Simulation summary

crystal & theory & result \\
\hline
Mo0.75W0.25S2 on ZrSSe & r²SCAN+rVV10 with HSE06 band edges & conduction band offset of Mo$_{0.75}$W$_{0.25}$S$_2$ with respect to ZrSSe 0.839 eV \\
Mo3Ge on Ga2AsSb(001) & r2SCAN & specific interfacial energy 1.27 J/m2 \\